Calculated properties

zinc-blende GaP (space group F-43m), N on P's site next to a vacancy of Ga, charge -2, spin 1/2, about C1 symmetry, nucleus: P with 4 Ga at 2.36 to 2.38 Å, 3.94 Å from the atom with the most spin; PBEsol on HSE06 geometries (remark: the isotropic part lacks core polarization; in a test radical the isotropic part was over 25% off the all-electron value); isotropic ³¹P hyperfine coupling constant: 20.5 MHz; ³¹P anisotropic hyperfine coupling constant b (A∥ = a + 2b): 11.4 MHz
zinc-blende InP, v<sub>In</sub>-O<sub>P</sub>, charge -1, spin 1/2, about Cs symmetry, nucleus: P with 3 In at 2.51 to 2.53 Å, 3.98 Å from the atom with the most spin, mean of 2 alike; HSE06 (remark: the isotropic part lacks core polarization); isotropic ³¹P hyperfine coupling constant: 67.9 MHz; ³¹P anisotropic hyperfine coupling constant b (A∥ = a + 2b): 7.60 MHz